Crystal; Symmetry; System; Functional; Remark; Formation energy E_f [eV]
Ta2N; P-31m; neutral Ta vacancy, 27-atom cell, N-rich; PBE; -; 1.08
Ti3Se2O4; C2; neutral O-site vacancy (site 2 of 3), 27-atom cell, chemical potentials of the pure elements; PBE; -; 5.89
Ti2HfCN2; P3m1; neutral B interstitial defect, 24-atom cell, chemical potentials of the pure elements; PET-OMat-S (machine-learned potential); -; 3.03
BiIn2SbTe6; -; neutral In antisite on the Te site (next to 2 Bi and 1 In) in a sheet, 20-atom cell, chemical potentials of the pure elements; PET-OMat-S+D3(BJ) (machine-learned potential); -; 0.99
ordered Ge0.5Si0.5O2; Cmmm; neutral O-site vacancy (next to 2 Ge and 1 Si), 48-atom cell, chemical potentials of the pure elements; r²SCAN; -; 4.97
SnGeSi6; P-42m; neutral Sn-on-Si antisite (next to 1 Ge, 2 Si and 1 Sn), 32-atom cell, from the pure elements; LDA; doubtful: it includes the strain energy of another functional's geometry; 0.04
tungsten ditelluride; -; neutral W antisite on the Te site in a sheet, Te-rich limit, 36-atom supercell; SevenNet-l3i5 (machine-learned potential); -; 2.79
Ba2YTi3O8; P4/mmm; neutral O vacancy (site 3 of 3), 28-atom cell, from the pure elements; SevenNet-0 (machine-learned potential); -; 5.32